Calculations on a (100) slab of ThCr2Si2-type As2BaPd2 (4.4 Å film) with PBEsol yield a work function Φ of 3.46 eV.
With r2SCAN, we obtain for Ge_Al (next to 8 Al, 3 Hf and 1 Nb) in Al6HfNb [C2/m, #12] (1 in 18) (remark: doubtful: it includes the strain energy of another functional's geometry) a substitution energy of 0.22 eV.
With PBE, we obtain for ZrTiSi2 [P21/m] a formation enthalpy of -0.83 eV/atom.
Calculations on GeO8Si3 [Cmmm, #65] with r2SCAN yield a unit-cell edge length a of 5.968 Å, a lattice parameter b of 6.021 Å and a unit cell dimension c of 5.454 Å.